Within HSE06 + spin-orbit coupling, p-type conduction in tetragonal Ba4BiPO (space group I4mm, #107) is found to have a Seebeck coefficient at 900 K (doping 1e+18 per cm³) of 343 μV/K, a Seebeck coefficient at 900 K (doping 1e+19 per cm³) of 334 μV/K, a Seebeck coefficient at 900 K (doping 1e+20 per cm³) of 159 μV/K and a Seebeck coefficient at 900 K (doping 1e+21 per cm³) of 57 μV/K.
Experiment gives Be3Mn4Si3O12S (P-43n) a refractive index of 1.739 (helvite, at 589 nm). Within HSE06, helvite (Be3Mn4Si3O12S) is found to have an electronic permittivity of 2.97, a refractive index of 1.72, a birefringence of 0.000, a reflectance below the gap of 0.071 and an electronic polarisability of 27.0 Å³ per formula unit.